First-principles data

formula	space group	system	method	remark	result
Nb₂Zr₂Ge₃	C2/m, monoclinic	-	r2SCAN	-	mean density of states in a window of roughly ±0.2 eV centred on EF 0.402 states/eV per atom
cubic niobium nitride	-	at 1.5 GPa	vdW-DF2	doubtful	mean density of states in a window of roughly ±0.2 eV centred on EF 0.520 states/eV per atom
Ru₅WSi₄	P4/mmm, tetragonal	-	HSE06	doubtful	mean density of states in a window of roughly ±0.2 eV centred on EF 0.212 states/eV per atom
ZrRuSi	P-62m	+3% uniaxial strain along [11-20]	r2SCAN	-	mean density of states in a window of roughly ±0.2 eV centred on EF 0.449 states/eV per atom; total energy per atom referenced to zero strain 11.20 meV per atom; uniaxial stress σ (positive in tension) 7.488 GPa
ordered Fe₃Sn₀.₅Si₀.₅	P4/mmm, tetragonal	+3.6% [110] uniaxial strain	r2SCAN	-	mean density of states in a window of roughly ±0.2 eV centred on EF 0.740 states/eV per atom; spin polarization ratio near the Fermi energy -50.36 %; largest local spin magnetic moment μ_spin 2.736 μ_B
Hg₄GeSTe₄	I4mm, tetragonal	-	PBEsol	-	mean density of states in a window of roughly ±0.2 eV centred on EF 0.370 states/eV per atom
A15 niobium-tin	Pm-3n, cubic	under biaxial strain of -1% in the (110) plane	PBEsol	doubtful: the cells may differ in a second way, such as a distortion that only some of them made, so their differences needn't come from the stated change	mean density of states in a window of roughly ±0.2 eV centred on EF 1.341 states/eV per atom
WHfSe₄	P2/m, monoclinic	-	HSE06	-	mean density of states in a window of roughly ±0.2 eV centred on EF 0.422 states/eV per atom
Gd2Cu2AlGa5	Amm2	-	r2SCAN	-	mean density of states in a window of roughly ±0.2 eV centred on EF 0.256 states/eV per atom; largest local spin magnetic moment μ_spin 7.103 μ_B
PtFeSc₄	P4/mmm, tetragonal	-	LDA	-	mean density of states in a window of roughly ±0.2 eV centred on EF 1.018 states/eV per atom
WTa₃B₃	R3m, rhombohedral	at 3 GPa	r2SCAN	-	mean density of states in a window of roughly ±0.2 eV centred on EF 0.389 states/eV per atom
V₂Ti₂C₃N	R-3m, rhombohedral	-	vdW-DF2	-	mean density of states in a window of roughly ±0.2 eV centred on EF 0.533 states/eV per atom
ZnNiFe₂P	P4/mmm, tetragonal	-	PBEsol	not the ground state	mean density of states in a window of roughly ±0.2 eV centred on EF 0.826 states/eV per atom; spin polarization ratio near the Fermi energy -51.45 %; stiffness matrix element C11 322.0 GPa; stiffness matrix element C12 15.02 GPa; stiffness matrix element C13 30.61 GPa; stiffness matrix element C33 341.6 GPa
FePdNi	C2/m	-	r2SCAN	-	mean density of states in a window of roughly ±0.2 eV centred on EF 0.601 states/eV per atom; spin polarization ratio near the Fermi energy -57.44 %; Hill-averaged shear modulus GH 59.63 GPa; E_VRH 161.7 GPa; largest local spin magnetic moment μ_spin 3.243 μ_B; polycrystalline Poisson's ratio ν (Hill average) 0.356
Y₄SeO₂	R-3m, rhombohedral	under biaxial strain of +0.5% in the (11-20) plane	PBEsol	-	mean density of states in a window of roughly ±0.2 eV centred on EF 0.543 states/eV per atom; total energy per atom referenced to zero strain 0.556 meV per atom; average in-plane stress (tensile positive) 0.952 GPa
Al8Ge	I4/mmm	-	PBEsol	-	mean density of states in a window of roughly ±0.2 eV centred on EF 0.402 states/eV per atom